With r2SCAN+rVV10, we obtain for the reaction B-O + H2S → B-SH + H-O of one molecule with one B-O bond in BPSG dielectric containing three boron and two phosphorus atoms per 14 silicon atoms (represented by Si28B6P4O75) (one low-TS site: 1.37 Å B–O bond, target B with 3 O nearest neighbours, departing O with 1 B and 1 Si nearest neighbours at an angle of 127° to the bond, at the saddle point) (remark: the glass is a bond-switching model) a Bader charge of the attacked B of 2.30 e, a Bader charge of the leaving O of -1.52 e, a Bader charge of the molecule's S of -0.38 e and a Bader charge of the transferred H of 0.46 e.